DFT results

[PBEsol on HSE06 geometries] m-zirconia, W on the Zr site, charge +1, spin 1/2, about C1 symmetry, nucleus: Zr with 7 O at 2.05 to 2.27 Å, 3.44 Å from the atom with the most spin (remark: not checked against measurements): C_Q(⁹¹Zr) = -25.1 MHz
[HSE] ordered Hf0.5Zr0.5O2 [Pc], complex of F on the O site and W on the Hf site, polar orthorhombic phase, Hf and Zr in alternate (001) planes, charge -1, spin 1, on the O site with 2 Hf and 1 Zr at a mean 2.11 Å, about C1 symmetry, nucleus: Zr with 7 O at 2.07 to 2.34 Å and 1 W at 2.81 Å, 2.81 Å from the atom with the most spin (remark: not checked against measurements): C_Q(⁹¹Zr) = 36.6 MHz, asymmetry parameter η = 0.12
[PBEsol on HSE06 geometries] 2H-aluminum nitride, complex of Si on the Al site and Zr on the Al site, charge +1, spin 1/2, about C1 symmetry, nucleus: Zr with 5 N at 2.03 to 2.73 Å, part of the defect and with the most spin (remark: not checked against measurements): C_Q(⁹¹Zr) = -20.9 MHz
[DD-PBE0 on HSE06 geometries] hafnium oxide [Pca2_1], complex of Sc on the Hf site and Zr on the Hf site, charge 0, spin 1/2, about C1 symmetry, nucleus: Zr with 7 O at 2.02 to 2.29 Å, part of the defect, 3.73 Å from the atom with the most spin (remark: the electron may be partly the host's own): C_Q(⁹¹Zr) = 20.8 MHz, Voronoi atomic spin population ρ = -0.001 electrons